Simulation summary

## Hf2NbAl [P4/mmm], (103)-oriented surface
DFT-r2SCAN results
work function: 4.17 eV

## Mn13Fe2 [P-1], (10-1)-oriented surface
DFT-r2SCAN results
work function: 3.63 eV

## SrIrIn2 [Cmcm], (010)-oriented surface
r²SCAN+rVV10 results
work function: 2.50 eV

## Th3OsPt2 [Pnma], (010)-oriented surface
DFT-r2SCAN results
work function: 3.55 eV

## Sc4Pd2In5 [P2/m], (100)-oriented surface
DFT-r2SCAN results
work function: 4.37 eV

## Tb3Sb2Te [C2/c], (10-1)-oriented surface
r²SCAN+rVV10 results
work function: 3.45 eV

## TbAu2Si2 [I4/mmm], (102) surface
DFT-r2SCAN results
work function: 4.21 eV

## Hf3C2O [C2/m], (131)-oriented surface
r²SCAN+rVV10 results
work function: 2.63 eV

## Sc4TiNi5 [P4/mmm], (110)-oriented surface, no spin
DFT-r2SCAN results
work function: 3.58 eV

## β-WB [Cmcm], (010) surface
DFT-r2SCAN results
work function: 4.56 eV

## Nb2Ru6B [Fm-3m], (331)-oriented surface
r²SCAN+rVV10 results
work function: 4.55 eV

## FeCoB3 [Cmcm], (131)-oriented surface
DFT-r2SCAN results
work function: 4.89 eV

## ZrTi3N [Cmcm], (011)-oriented surface
DFT-r2SCAN results
work function: 3.86 eV

## TaCoB2 [Pnma], (001)-oriented surface, no spin
DFT-r2SCAN results
work function: 4.81 eV

## YZr3Ir2 [Fd-3m], (110) surface
DFT-r2SCAN results
work function: 3.59 eV

## Na2PdP [Cmcm], (310)-oriented surface
r²SCAN+rVV10 results
work function: 3.47 eV